Simulation summary

Sr3(BO3)P (P63/mmc) by r²SCAN → electron Fröhlich coupling constant α 1.49, large-polaron binding energy E_p (electrons) 64.3 meV, electron large-polaron effective mass 0.415 m0, Fröhlich α_h 4.05, hole Fröhlich polaron binding energy E_pol 183.7 meV, average LO phonon energy 43 meV
rhombohedral La5Y2Ga7O21 (R3) by r²SCAN → crystallographic density D_x 6.93 g/cm3, formation energy ΔE_cp relative to the most competing phases 38 meV per atom, cohesive energy 6.02 eV/atom
orthorhombic FeSb2 (Pnnm), no spin by r²SCAN → crystallographic density D_x 8.36 g/cm3, cohesive energy 3.12 eV/atom [lab value: FeSb2 (seinajokite, marcasite type, Pnnm): density 8.27 g/cm³]
orthorhombic Li2MgMn3GeAs2 (Cmme) by r²SCAN → K_0 50 GPa
KCOF3 (P-3m1) by r2SCAN+rVV10 → formation enthalpy -2.11 eV/atom
sulvanite-type Cu3VTe4 (P-43m), temperature: 600, bands: hse06, carriers: electrons, doping: 19 by r2SCAN's bands fitted to HSE06's (with spin-orbit coupling) → HSE06+SOC band gap of the bands used 1.00 eV
tetragonal Ag8BrCl (001) surface (P4/nmm) by r2SCAN+rVV10 → specific surface energy 0.16 J/m²
MnFeNi2B3 (Pnma), (302) surface by r²SCAN → specific surface energy 2.60 J/m²
triclinic Mg3CdZn4Si6As12S2 (P1) by r2SCANh → calculated minimum vertical gap between the valence and conduction bands 2.30 eV, calculated band-gap energy (incl. SOC) 2.24 eV, formation energy ΔE_cp relative to the most competing phases 43 meV per atom
orthorhombic ScMo2C2H (105) surface (Imm2) by r²SCAN → specific surface energy 1.80 J/m²
rhombohedral MgHfH4 (R-3m) by phonons alone in PBEsol, at 300 K, with spin-orbit coupling → intrinsic (phonon-limited) resistivity ρ_e-ph at T = 300 K with spin-orbit coupling (SOC) 16.58 uOhm cm, electron MFP at 300 K, SOC included 16.0 nm
tetragonal Ba3FeWMoO9 (P4mm), wavelength: 555, thickness: 200 by r²SCAN → reflectance contrast between polarisations at 555 nm 15 points
rhombohedral ThSn6Ru4Te6 (R-3) by r²SCAN → high-frequency dielectric constant ε_∞ (r2SCAN) 22.42
hexagonal antiperovskite Ba3SbN, temperature: 600, bands: hse06, carriers: holes, doping: 19 by derived from AMSET without the carriers' screening of phonons (r2SCAN's bands fitted to HSE06's, with spin-orbit coupling), and from the phonons' Boltzmann equation (r2SCAN+rVV10) → p-type zT_max at 600 K with κ_lat extrapolated from 300 K 0.25
RaPbDyTaO6 (P21/c) by HSE (remark: 4f levels left out) → calculated band-gap energy 4.87 eV
tetragonal LiAlGe2P4 (I-4) by HSE → calculated minimum vertical gap between the valence and conduction bands 2.05 eV, crystallographic density D_x 3.13 g/cm3, formation energy ΔE_cp relative to the most competing phases 18 meV per atom